We ran PBEsol ΔSCF on r²SCAN+rVV10 geometries on a surface Ni atom (bonded to 5 Si, and to W of the adsorbate; 0.1 Å below the adsorbate-free surface's top heavy atom) beside reacted WCl6 (split into Cl4W (on Ni and Si) and 2 × Cl (on Si)) on bare NiSi(010), in the setting Pnma, whose b is the shortest axis (coverage 0.89 per nm²) (remark: its lab check passed, but had no case like this; the thin slab distorts; the surface is metastable, as it has a lower form; other products may be lower) and found that its nickel 2p3/2 core-electron binding energy shift (ΔCEBE) from the same level in the substrate is -0.47 eV.